Computed values

Compound	Space group	System	Method	γ_surf [J m⁻²]
CoGaAl	Pnma, #62	(212)-oriented surface, nonmagnetic calculation	r2SCAN	1.62
AgSn2Sb3	Cc, #9	(22-1)-oriented surface	r²SCAN+rVV10	0.56
Hg2In4Pb3	P-3m1, #164	(01-13)-oriented surface	r2SCAN	0.29
Ba2WO5	Pca21	(110) surface	r2SCAN	0.51